Simulation summary

Formula  System  Theory  Remark  Result
SiOCH model surface of methylated a-SiO2 (2.8 Si-CH3/nm², 1.4 OH/nm²)  reaction C3H9Si* + H2O → C3H10OSi + H* at a full inhibitor layer of (dimethylamino)trimethylsilane (bound by SiMe3(NMe2) + H* → SiC3H9* + C2H7N; 0.7 per nm²), 10 Pa gas pressure, 1.45 nm² cell  transition-state theory on rev-vdW-DF2//r2SCAN+rVV10  r2SCAN+rVV10 missed its lab check on layers' densities and losses; one patch of a glass that a learned potential made; the slab may have a lower form  activation energy of the reaction from the adsorbed state, from the local Arrhenius slope at 250 °C 1.31 eV; log10[k(250 °C)/s⁻¹] for the adsorbed precursor state reacting -2.9; log k_b (base 10, backward reaction, s⁻¹) at 250 °C -2.7; Arrhenius desorption energy E_des of the gaseous product, T = 250 °C 0.77 eV; log10 of the desorption rate constant of the gaseous product in s⁻¹ at 250 °C 10.2; log10 of the reaction probability at 250 °C -15.6
amorphous Si3N4 surface with 4.3 NH2 nm⁻² and 4.3 NH nm⁻²  reaction N-H* + AlEt3 → N-AlEt2* + C2H6 (AlEt3 = triethylaluminium), 10 Pa gas pressure, 1.16 nm² cell  transition-state theory on r2SCAN+rVV10  this method missed its lab check on sticking probabilities; its edge-sharing tetrahedra may be unusually reactive; one patch of a glass that a learned potential made; the slab has a lower form  activation energy of the reaction from the adsorbed state, from the local Arrhenius slope at 250 °C 0.86 eV; log₁₀ of the Arrhenius prefactor for the surface reaction starting from the adsorbed state, in s⁻¹, at 250 °C 12.3; log10[k(250 °C)/s⁻¹] for the adsorbed precursor state reacting 4.0; log k_b (base 10, backward reaction, s⁻¹) at 250 °C 1.9; log10 of the reaction probability at 250 °C -0.1
bare W(110)  reaction Si(OH)(OtBu)3 → C12H27O4Si* + H* (by C-H scission; Si(OH)(OtBu)3 = tris(tert-butoxy)(hydroxy)silane), 1.13 nm² cell, gas at 10 Pa  transition-state theory on r2SCAN+rVV10  this method missed its lab check on sticking probabilities; crowded by its periodic images; the adsorbed molecule has a nearly broken bond; with estimated vibrations  activation energy of the reaction from the adsorbed state, from the local Arrhenius slope at 250 °C 0.43 eV; log₁₀ of the Arrhenius prefactor for the surface reaction starting from the adsorbed state, in s⁻¹, at 250 °C 12.8; log10[k(250 °C)/s⁻¹] for the adsorbed precursor state reacting 8.6